Computed values

ωB97M-V//ωB97X-D3(BJ) gives the gas-phase dissociative ionization e⁻ + GaMe2(iBu) → GaMe(iBu) + CH3⁺ + 2 e⁻ (remark: not checked against measurements) a thermodynamic threshold (T = 0 K) of 12.97 eV.
rev-vdW-DF2 predicts that SiBr$_{2}$CH$_{3}$ on Mo(110) (remark: some starts fell apart, so it may be short-lived) has a total net Bader charge summed over the adsorbate atoms of -0.65 e, a ΔΦ$_{ads}$ at an area of 1.12 nm² per adsorbate of -0.55 eV and a wavenumber of the stiffest harmonic adsorbate mode of 2986 cm^-1.
B3LYP-D4/C-PCM with no outer waters predicts that [Ta(NO$_{2}$)(OH)$_{4}$(H$_{2}$O)]⁰(aq) (distorted octahedral, singlet, ligand bound by 1 O; ligand, in any protonation state: nitrite) has a Ta–O(ligand) distance of 2.189 Å, a smallest Ta–O bond length to a hydroxido ligand of 1.912 Å, a maximum Ta–O bond length to a hydroxide ligand of 1.935 Å and a Ta–O(water) bond distance of 2.288 Å.
HISS predicts that oxygen interstitial (O_i) in a-In-Ga-Zn-O with In:Ga:Zn = 4:2:3 (at a site where it rests at charge 0 as a peroxide ion, with O bonded to Ga at 1.89 Å, Zn at 2.09 Å, and O bonded to Ga at 2.05 Å, Zn at 2.25 Å, In at 2.40 Å, Fermi level at the conduction band minimum, against ½O2) (remark: a learned potential made the glass; not checked against measurements, and a related check on crystals missed; a single hole may be bound too weakly; one site in one model) has a ΔE$_{f}$ (charge -1) of 0.61 eV.
HSE06 on r2SCAN geometries gives an O atom (bonded to 1 Ga and 2 Zn; 3.01 Å from the defect) at an O vacancy holding two H (charge 0; as two H on metals; the missing O was bonded to 1 In, 1 Ga and 1 Zn; nearest metals Ga at 1.8 Å, Zn at 2.2 Å, In at 2.3 Å, Zn at 2.8 Å and Ga at 3.6 Å) in amorphous InGaZnO4 (remark: such values missed their lab check; a learned potential made the glass; includes a lasting rearrangement of the glass) a ¹⁷O quadrupole coupling C_Q (eQV_zz/h) of 4.83 MHz.
ωB97X-D3(BJ) gives gaseous AlH3(CO) (name: carbonyltrihydridoaluminium) a vibrational zero-point energy of 0.740 eV, a lowest normal-mode frequency (harmonic) of 170 cm^-1 and a highest harmonic frequency ω$_{max}$ of 2297 cm^-1.
RPBE//r2SCAN+rVV10 gives the etch step *OH + *OH → *O + H2O(g) (H2O forming from OH and a neighbouring OH; once the site has reacted with 2 HCl) on bare amorphous HfO2 (1.19 nm² cell) (remark: not checked against measurements; a better way to the gas may need less; one patch of a glass that a learned potential made; the initial surface may have a lower form) a largest cumulative energy rise from any state to a later one on the reaction and desorption pathway of 1.31 eV.
r2SCAN+rVV10 gives anatase TiO2 with 1 Ca for Ti and 2 F for O in 8 formula units (lowest arrangement found, stress-free) (remark: this method missed its lab check; these methods wrongly put other TiO2 phases below rutile) a total energy referenced to the rutile polymorph of -29.2 meV per formula unit.
r2SCAN+rVV10 predicts that Hf on As's site in monoclinic As2Se3 in P21/c (on the 4e site with 3 Se neighbours at a mean 2.42 Å) (remark: the spin is unsure) has a local magnetic moment on the Hf atom in charge state -2, within its PAW sphere of 0.00 μB.
HSE06 gives Ti adatom on a freestanding 2H-MoS$_{2}$ monolayer (remark: not checked against measurements) a neutral formation energy referenced to hcp Ti of 1.77 eV.
rev-vdW-DF2 gives CH$_{3}$C(O)CHC(CH$_{2}$)O on the (111) surface of rhodium precovered with 23.5 boron atoms per nm² (1.57 nm² cell) (remark: the surface itself rearranges; the layer has a lower arrangement that the search missed; the search may have missed a lower arrangement of the layer) a total net Bader charge summed over the adsorbate atoms of -2.59 e, a ΔΦ (after minus before adsorption) of -0.37 eV and a wavenumber of the stiffest harmonic adsorbate mode of 3061 cm^-1.
ωB97M-V/SMD//B3LYP-D4 predicts that the first intermediate in the aqueous cleavage of the Sn-O bond of Sn(CH3)(OH)2-OSn(OH)2CH3 (a cluster model of a tin-oxo resist) by NH3 (3 further explicit waters, etchant at 1 mol/L, a path on which the metal first binds the new group; at this point: with the bond whole and a new group other than water on the metal) has a Wiberg bond index of the Sn–O bond to the leaving group of 0.66, a q$_{IAO}$(central Sn) of 1.82 e, an intrinsic atomic orbital (IAO) charge of the departing oxygen of -1.05 e and a Wiberg index of the Sn–N bond just formed of 0.34.
ωB97M-V//ωB97X-D3(BJ) gives the gas-phase dissociation WOBr2 → WOBr + Br (remark: not checked against measurements; a ground state's spin is unsure) a bond dissociation energy at 0 K of 3.99 eV.
detailed balance with unit sticking on RPBE//rev-vdW-DF2 predicts that Zn(C$_{2}$H$_{5}$)Cl on Ir(111) (remark: the same calculation in rev-vdW-DF2 missed its lab check on binding energies; a bond is so stretched that an adsorbate may be little more than its pieces; some starts fell apart, so it may be short-lived) has a log10(k$_{des}$/s⁻¹) at 200 °C of 10.5, a log10(k$_{des}$/s⁻¹) at 300 °C of 11.4 and a log10(k$_{des}$/s⁻¹) at 400 °C of 12.0.
scalar-relativistic r2SCAN gives a pair of neutral Sc and Bi atoms in vacuum (lowest electronic state found, spin-unrestricted) a net unpaired electron count at an internuclear distance of 1.3 Å of 2, a net unpaired electron count at an internuclear distance of 1.4 Å of 2, a net unpaired electron count at an internuclear distance of 1.5 Å of 2, a net unpaired electron count at an internuclear distance of 1.6 Å of 2, a net unpaired electron count at an internuclear distance of 2 Å of 0.00 and a net unpaired electron count at an internuclear distance of 2.2 Å of 0.00.
DLPNO-CCSD(T)/CBS//B3LYP-D4 plus ωB97M-V/SMD solvation gives the aqueous cleavage of the Si-O bond of SiH2(OSiH3)-OSiH3 (a cluster model of hydrogen silsesquioxane) by water (3 further explicit waters, in pure water, associative path) (remark: this method missed its lab check; in ωB97M-V/SMD it lies below a neighboring minimum, so is no barrier from that side) a ΔG‡ for Si-O cleavage with H transfer via TS3 measured from the separated reactants at 25 °C of 79.0 kJ mol⁻¹.
r²SCAN predicts that the bcc Mo(110) / 1 atomic plane of bcc Ta(110) / bcc Mo(110) junction (listed from the bottom up, strained by up to 3.1%, close-packed rows parallel) (remark: this method missed its lab check; an idealized interface) has a W$_{ad}$ of the Ta/upper Mo interface of 6.09 J/m^2.
PBEsol ΔSCF on r2SCAN geometries predicts that Rh$_{\mathrm{i}}$ in α-aluminium oxide in R$\bar{3}$c (charge +3, atom: Al with 6 O at 1.86 to 1.91 Å, 1 Rh at 2.25 Å and 1 Al at 2.30 Å, part of the defect) (remark: such values missed their lab check, which had only other elements) has an Al 2p core-level binding energy shift from the defect-free crystal of 1.45 eV.
transition-state theory on rev-vdW-DF2//r2SCAN+rVV10 gives the reaction O-H* + Mo(cht)(CO)3 → O-Mo(CO)3(cht·H)* (Mo(cht)(CO)3 = tricarbonyl(cycloheptatriene)molybdenum) on β-Si3N4(0001) with 6.0 OH and 6.0 NH per nm² (1.50 nm² cell, gas at 10 Pa) (remark: this method missed its lab check on sticking probabilities; the slab has a lower form; with estimated vibrations) an Arrhenius activation energy of the reaction from the adsorbed state at 250 °C of 1.17 eV, a log10(k/s⁻¹) from the adsorbed state at 250 °C of 0.4, a log10(k$_{rev}$/s⁻¹) at 250 °C of 3.7 and a log10 of the one-way (forward) rate per site in s⁻¹ at 250 °C, with no reverse reaction of -8.4.
RPBE//rev-vdW-DF2 predicts that CF$_{3}$CHO on Ru(0001) (remark: the same calculation in rev-vdW-DF2 missed its lab check) has a ΔE$_{ads}$ (negative for stable adsorption) of -0.44 eV and an E$_{form}$ using H$_{2}$O, CH$_{4}$, HF and H$_{2}$ gases as references of 4.87 eV.
rev-vdW-DF2//r2SCAN+rVV10 predicts that the reaction O-H* + Si(nPr)Cl3 → O-SiCl3* + C3H8 (first ligand exchange) on a-SiO$_{2}$ with 4.1 OH/nm² (1.45 nm² cell) (remark: r2SCAN+rVV10 missed its lab check on barriers; one patch of a glass that a learned potential made) has an activation energy from the adsorbed state of 2.06 eV, an energy of the transition state above the separated reactants of 1.31 eV, a reverse reaction barrier relative to the adsorbed product state of 2.89 eV and a max(E$_{j}$ − E$_{i}$) over all states i and later states j of the reaction path, including the desorbed state of 2.06 eV.
HSE06 predicts that yttrium–scandium co-doped tetragonal Hf$_{0.5}$Zr$_{0.5}$O$_{2}$ (P42/nmc), on 3.12% and 3.12% of cation sites respectively, with 1.56% of O sites vacant as compensation (stress-free, one quasi-random Hf15Zr15YScO63 cell) (remark: not checked against measurements) has a shortest edge length of the pseudo-cubic unit cell of 5.075 Å, an intermediate pseudocubic lattice constant of 5.076 Å and a largest of the three pseudocubic cell lengths of 5.178 Å.
r²SCAN gives a Zn atom (bonded to 4 O at 1.88 to 2.08 Å) in amorphous InGaZnO_x (In/Ga/Zn molar ratio 1/1/4) (defect-free, quenched sample 3) (remark: such values missed their lab check; a learned potential made the glass) a nuclear quadrupole coupling constant C_Q of ⁶⁷Zn of -24.5 MHz and a quadrupole asymmetry parameter η of 0.65.
scalar-relativistic LDA predicts that a pair of neutral Na and Al atoms in vacuum (lowest electronic state found, relative to the separate atoms) (remark: not checked against measurements) has an interaction energy at a separation of 0.1 Å of 10684.7 eV, an interaction energy at a separation of 0.125 Å of 7502.0 eV, an interaction energy at a separation of 0.15 Å of 5545.0 eV, an interaction energy at a separation of 0.2 Å of 3311.8 eV, an interaction energy at a separation of 0.25 Å of 2101.5 eV and an interaction energy at a separation of 0.3 Å of 1390.4 eV.
rev-vdW-DF2//r2SCAN+rVV10 predicts that the reaction Al* + 3 F* + HI(g) → Al vacancy + AlF2I(g) + HF(g) at a top Al atom (originally bonded to 5 F) on amorphous AlF$_{3}$ model (1.39 nm² cell) (remark: r2SCAN+rVV10 missed its lab check on which materials etch; one site of one small amorphous model) has an overall reaction energy, normalised to the number of atoms removed of 4.03 eV.
r2SCAN+rVV10 gives Pca2₁ Hf$_{0.5}$Zr$_{0.5}$O$_{2}$ with 6.25% Gd on cation sites, compensated by vacancies on 1.56% of O sites ((111) film at 0% biaxial strain, one quasi-random Hf15Zr15Gd2O63 cell, single domain, axis 1 the long one and 3 along the polarization as counted from fluorite) (remark: not checked against measurements) a stiffness tensor element c$_{11}$ of 372 GPa, a stiffness tensor element c$_{22}$ of 381 GPa, a stiffness tensor element c$_{33}$ of 375 GPa, a stiffness tensor element c$_{23}$ of 125 GPa, a stiffness tensor element c$_{13}$ of 115 GPa and a stiffness tensor element c$_{12}$ of 148 GPa.
LAK on r2SCAN geometries gives the O atom (of those within 4 Å) whose 1s level changes most at an O vacancy (charge 0) in amorphous In-Ga mixed oxide with a molar In-to-Ga ratio of 1:1 (remark: such values missed their lab check; a learned potential made the glass; some sites may ionize in a larger cell; some sites aren't minima in HSE06; some sites include a lasting rearrangement of the glass) a mean abs(C_Q) of ¹⁷O over 16 sites of 3.91 MHz, a smallest absolute ¹⁷O NQCC (C_Q) of 16 oxygen sites of 1.50 MHz, a ¹⁷O NMR quadrupolar coupling magnitude abs(C_Q), highest of 16 sites of 5.35 MHz and a 1σ width of the distribution of oxygen-17 quadrupolar coupling (C_Q) magnitudes over 16 sites of 1.33 MHz.
transition-state theory on r2SCAN+rVV10 predicts that bis(ethylcyclopentadienyl)ruthenium adsorbed on a full inhibitor layer of ethanol (bound by EtOH + OH* → C2H5O* + H2O; 5.6 per nm²) on Cu2O(100) with 5.6 bridging OH per nm² (a model of copper's native oxide) (1.43 nm² cell, gas at 10 Pa) (remark: not checked against measurements; with estimated vibrations) has a log10 of the equilibrium fractional coverage by the intact molecule at 250 °C, ignoring reactions of -9.8.
r2SCAN+rVV10 predicts that the reaction B-C + H2O → B-OH + H-C of one molecule with one B-C bond in H-containing amorphous SiBCN (8 at.% H, simulated as Si$_{28}$B$_{24}$N$_{54}$C$_{8}$H$_{10}$) (at one 1.6 Å bond picked as typical, with the attacked B bonded to 2 N and 1 C, and the leaving C to 4 B at angles of 108°, 118° and 119° to the bond, at the transition state) (remark: the glass is a bond-switching model) has a net atomic charge on the attacked B (Bader) of 2.24 e, a Bader charge on the leaving C atom of -2.32 e, a Bader effective charge of the O atom originating from the molecule of -1.37 e and a transferred-H Bader charge of 0.45 e.
RPBE//rev-vdW-DF2 gives SiCl$_{4}$ on Cu(111) (remark: the same calculation in rev-vdW-DF2 missed its lab check) a ΔE$_{ads}$ (negative for stable adsorption) of 0.32 eV and a reaction energy to form it from the gases HCl, SiH$_{4}$ and H$_{2}$ of -2.43 eV.
HSE06 on r2SCAN geometries gives an O atom (bonded to 1 In and 3 Zn; 3.70 Å from the defect) at interstitial H (charge -1; as a hydroxyl; nearest metals Zn at 2.4 Å, Ga at 2.5 Å, In at 2.7 Å, In at 2.7 Å and In at 2.7 Å) in amorphous InGaZnO_x (In/Ga/Zn molar ratio 2/1/3) (remark: such values missed their lab check; a learned potential made the glass; metals trap two of the electrons, and in HSE06 such forms are almost never as stable as charge +1; includes a lasting rearrangement of the glass) a ¹⁷O quadrupole coupling C_Q (eQV_zz/h) of -3.07 MHz.
rev-vdW-DF2 gives interstitial N at the coincidence interface of Pnma NiSi(010) with two sheets of graphene (one solute atom per 1.13 nm², matched at 4:21 surface cells, rotated by 12.6°, graphene strained by 2.4% and 1%) (remark: not checked against measurements; an idealized interface, with no sites tried inside the graphene) a ΔE$_{seg}$ for the preferred segregation site, vs an interstitial site in bulk NiSi (<0 = bound) of -2.79 eV.